Simulation summary

We ran r2SCAN+rVV10//rev-vdW-DF2 on *COOH → *COH + *O over Ni(111) (remark: the same calculation in rev-vdW-DF2 missed its lab check) and found that its activation barrier relative to the adsorbed reactant is 1.13 eV.
When subsurface interstitial O under the Ru/Si-terminated CsCl-type RuSi(110) surface (O adlayer at 5.5 at./nm² (4 at./cell), most weakly held atom buried at its energetically preferred site 2.15–4.3 Å down, rest of the layer still on the surface) is calculated with r2SCAN+rVV10 on rescaled rev-vdW-DF2 geometries (remark: the same calculation in rev-vdW-DF2 missed its lab check on pure metals; the layer reconstructs the surface, and other reconstructions may be lower), the energy relative to adsorbed O is 3.85 eV.
We ran RPBE//rev-vdW-DF2 on SiH2OC(CH3)(CHC(CH3)(O))* → SiH2* + acac* on Rh(211) (acac: acetylacetonate) (remark: not checked against measurements) and found that its energy of reaction with all species adsorbed separately is -0.19 eV.
We ran CCSD(T)//PBE0-D3(BJ) on the gas-phase reaction [InH2(NH2)]2 → 2 InH2(NH2) (remark: not checked against measurements) and found that its dissociation enthalpy at 298 K is 210.6 kJ/mol.
We ran r2SCAN on S on the Si site in fluorite-type CoSi2 (remark: not checked against measurements) and found that its triply degenerate eigenvalue of the elastic dipole tensor (> 0 for dilatation of the crystal) is 0.3 eV.
When the gas-phase dissociative ionization e⁻ + Ir(MeCp)2 → Ir(MeCp)⁺ + MeCp + 2 e⁻ is calculated with PBE0-D3(BJ)//ωB97X-D3(BJ) (remark: not checked against measurements), the thermodynamic threshold (T = 0 K) is 10.82 eV.
We ran r2SCAN on interstitial F at the (211) twin boundary in C11b WSi2 (one solute atom per 0.85 nm²) (remark: not checked against measurements) and found that its minimum segregation energy over all sites, referenced to an interstitial site in bulk WSi2 (negative = attractive) is -3.26 eV.
When the gas-phase reaction CH3I → CH3 + I is calculated with ωB97M-V//PBE0-D3(BJ), the bond dissociation enthalpy at 298 K is 225.7 kJ/mol, the ΔGr at 298 K and 1 bar is 189 kJ/mol, the ΔGr at 500 K and 1 bar is 164 kJ/mol and the ΔGr at 700 K and 1 bar is 138 kJ/mol.
When the O–vacancy complex (O_As–V_Ga) in zinc blende GaAs (space group F-43m, #216) (charge 0, spin 1, about Cs symmetry, nucleus: As with 4 Ga at 2.45 to 2.49 Å, 6.77 Å from the atom with the most spin, mean of 2 alike) is calculated with DD-PBE0 on HSE06 geometries, the CQ(⁷⁵As) is 17.4 MHz and the atomic spin population (Voronoi partitioning) is 0.029 electrons.
We ran r2SCAN molecular dynamics on one impact of a neutral 25 eV He atom on monolayer MoS2 (perpendicular impact on a slab at 0 K, lateral offsets of 1.44 and 1.89 Å from two uppermost S atoms, depth positive below the highest host atom and negative above) (remark: one trajectory, not a mean) and found that its kinetic energy carried by the projectile 10.3 fs into the trajectory is 18.28 eV, its kinetic energy carried by the projectile 12.5 fs into the trajectory is 17.85 eV, its kinetic energy carried by the projectile 17 fs into the trajectory is 17.96 eV, its kinetic energy carried by the projectile 21.3 fs into the trajectory is 21.56 eV, its kinetic energy carried by the projectile 23.2 fs into the trajectory is 23.25 eV and its kinetic energy carried by the projectile 27.1 fs into the trajectory is 24.09 eV.
When a full inhibitor layer of 1,2-ethanedithiol (bound by ethanedithiol → C2H5S2* + ½ H2) on bare TiN(100) (1.78 nm² cell, 3.4 molecules per nm²) is calculated with r2SCAN+rVV10, the mean S-Ti bond length to the surface is 2.58 Å, the mean qB of the largest adsorbed fragment of each molecule is -0.60 e and the change in the cell's dipole moment from the uninhibited surface (positive if its positive end points outward) is -0.34 e Å.
When a surface O atom (bonded to 2 Al, and to Al of the adsorbate; accepting an H bond from O; level with the adsorbate-free surface's top heavy atom; one of 2 alike) beside the adsorbed product of the step O-H* + O-AlMe(OiPr)* → (O)2Al(OiPr)* + CH4 (earlier: AlMe2(OiPr) monomer binds at O-H and loses Me as CH4) on hydroxyl-terminated α-Al2O3(0001) at a bridging OH coverage of 15.3 nm⁻² (adsorbate coverage of 0.73 per nm²) is calculated with r2SCAN+rVV10 (remark: the product may have lower forms), the shortest O–Al bond length is 1.77 Å, the longest O–Al bond length is 1.95 Å, the O–Al bond length to the adsorbate is 1.74 Å and the H···A distance as acceptor A in O–H···A is 2.22 Å.
When an isolated slab with 5 metal-atom layers built from bulk P21/c ZrO2 in the (111) orientation (1 O removed per 49 Å² of each surface, with 2 F added in place of each) is calculated with r2SCAN+rVV10 (remark: not checked against measurements), the effective coordination number (ECN) in cation layer 1 from the surface, top and bottom averaged is 5.8, the effective coordination number (ECN) in cation layer 2 from the surface, top and bottom averaged is 6.7 and the effective coordination number (ECN) in cation layer 3 from the surface, top and bottom averaged is 6.7.
We ran optB88-vdW//rev-vdW-DF2 on Al(N(CH3)2)2(acac)* → Al(N(CH3)2)2* + acac* on the Al/Co-terminated CoAl(110) surface (acac: acetylacetonate) (remark: this method puts whole depositions too far uphill) and found that its energy of reaction with all species adsorbed separately is 0.51 eV.
We ran r2SCAN+rVV10 on an O atom (bonded to C, and to Si of the surface) of intact adsorbed CF3COOH on p(2×2) asymmetric-dimer reconstruction of clean Si(100) (adsorbate coverage of 0.85 per nm²) (remark: at best metastable, as a reacted form is lower) and found that its O–C bond length is 1.42 Å, its adsorbate–substrate bond distance d(O–Si) is 1.72 Å and its perpendicular height above the outermost heavy atom of the adsorbate-free substrate is 1.3 Å.
We ran ωB97M-V//ωB97X-D3(BJ) on the gas-phase dissociative electron attachment e⁻ + Sb(OMe)2 → Sb(OMe)⁻ + OCH3 (remark: not checked against measurements) and found that its thermodynamic threshold (T = 0 K) is 1.64 eV.
When an In atom (bonded to 4 O; 3.98 Å from the defect) at an O vacancy (charge 0; the missing O was bonded to 2 Ga and 1 Zn; nearest metals Zn at 1.5 Å, Ga at 1.5 Å, Ga at 2.6 Å, In at 3.3 Å and In at 3.8 Å) in InGaZnO4 (amorphous, low density, 5.24 g/cm³) is calculated with r2SCAN (remark: not checked against measurements; a learned potential made the glass; includes a lasting rearrangement of the glass; with the core hole its sign may differ), the initial-state chemical shift of the In 1s binding energy from its mean in the defect-free film is 0.23 eV and the ΔEB(In 1s, initial state) with respect to the same site in the defect-free cell is -0.09 eV.
We ran r2SCAN+rVV10 with HSE06 band edges on an interstitial Ag atom in alpha-GeTe (space group R3m, #160) (remark: a lower state may be missing; this method missed its lab check) and found that its highest stable defect charge state is 1 e and its lowest stable charge state q is -1 e.
When the surface step CH3C(C)CH* + O* → CH3C(C)C* + OH* on the (0001) face of ruthenium is calculated with harmonic transition-state theory on r2SCAN+rVV10//rev-vdW-DF2 (remark: the same calculation in rev-vdW-DF2 missed its lab check on barriers), the log10 of the forward rate coefficient in s⁻¹ per surface site at 200 °C, for unit coverages of the reactants is -5.1, the log10 of the forward rate coefficient in s⁻¹ per surface site at 300 °C, for unit coverages of the reactants is -1.9, the log10 of the forward rate coefficient in s⁻¹ per surface site at 400 °C, for unit coverages of the reactants is 0.4 and the lg(k_rev/s⁻¹) at 300 °C, site-normalised, unit coverages is 5.0.
When a pair of neutral Cr and Lu atoms in vacuum (for the lowest-energy unrestricted determinant found) is calculated with scalar-relativistic r2SCAN (remark: spin-contaminated, so the true ground state's may differ), the net unpaired electron count at an internuclear distance of 2 Å is 3, the net unpaired electron count at an internuclear distance of 2.2 Å is 5 and the net unpaired electron count at an internuclear distance of 2.4 Å is 5.
When the vacancy–vacancy complex (V_O–V_O) in β-Ga2O3 (space group C2/m, #12) (first O site 3-coordinate by Ga, mean 1.87 Å, second O site 3-coordinate by Ga, mean 1.87 Å, spin-only moments 1 μB (charge +1) and 0 μB (charge 0), charge +1 in a higher-lying local minimum) is calculated with DD-r2SCAN (remark: one charge is never the lowest (negative U); such values missed their lab check), the Eem for electron capture at q = +1 (vertical, if radiative) is 1.32 eV and the vertical electron photoionization energy of the defect in charge state 0 is 4.17 eV.
We ran RPBE at r2SCAN's lattice on the Si–H complex (Si_Ga–H_i) in CuAu-I ordered In0.5Ga0.5As (alternating In and Ga (001) layers (actual alloy largely disordered), q = 0, point group Cs) and found that its length of the Si–H bond at the defect center in a supercell of 64 lattice sites with single-k-point sampling is 1.528 Å.
When Pt (space group Fm-3m, #225) is calculated with RPBE on rescaled PBEsol geometries (remark: not checked against measurements), the area-normalized bulk ballistic conductance G_bal/A along [1-21] at 300 K is 2.04 ×10¹⁵ S/m².
When an O vacancy near the interface of an amorphous SiO2 layer on a MoS2 monolayer (d = 2.7 Å from interface 1 into a-SiO2, local coordination 2 × Si) is calculated with r2SCAN+rVV10 (remark: one site in one model; a metastable level in HSE06; not converged with the cell's size; the same calculation in HSE06 missed its lab check), the E(+2/+1) − Ev, 1L-MoS2 is 0.04 eV.